DFT results

the aqueous oxidation of the Ge-Se bond of GeH2(OH)-SeGeH3 (a cluster model of GeSe) by H2O2, 3 further explicit waters, etchant at 1 mol/L, a second alternative to the lowest path found, multistep oxidation by ωB97M-V/C-PCM//B3LYP-D4 (remark: this method missed its lab check; probably too high, as this functional overestimates saddles with a long O-O bond) -> Gibbs energy barrier at 25 °C (largest rise from the reactants or any minimum reached first) 150.1 kJ/mol